DFT results

DFT (r2SCAN) predicts that Lu$_2$MoO$_6$ (space group I-42m, No. 121) has a volume per atom of 13.5 Å^3/atom.

r2SCAN+rVV10 gives ZrWMoO$_8$ (zirconium tungsten molybdate) (space group P3m1, No. 156) a volume per atom of 15.2 Å^3/atom.